Computed values

- LuBiSe3 (space group R3m): r²SCAN+rVV10 conduction-band effective mass 0.35 m_e
- orthorhombic BaBeBr₄ (space group Pnna, No. 52): r²SCAN+rVV10 conduction-band effective mass 1.30 m_e
- monoclinic TlAuCl₂F₂ (space group C2/c, No. 15): r²SCAN+rVV10 conduction-band effective mass 2.90 m_e
- perite PbBiO₂Cl: r²SCAN conduction-band effective mass 0.35 m_e